{"compound": "initially bare W(110), then modified (added H: 7.1 per nm²)", "system": "recoil ejection of W from the surface, kick along the outward normal to the W atom, which has 10 W-W and 3 W-H bonds to the surface and lies 1.07 Å below the highest atom, 0.85 nm² cell at 0 K, one trajectory after a recoil of 11.34 eV", "method": "r²SCAN molecular dynamics", "W kinetic energy perpendicular to the surface at 166.67 fs [eV]": 1.19, "W kinetic energy perpendicular to the surface at 216.58 fs [eV]": 0.83, "W kinetic energy perpendicular to the surface at 272.83 fs [eV]": 0.67}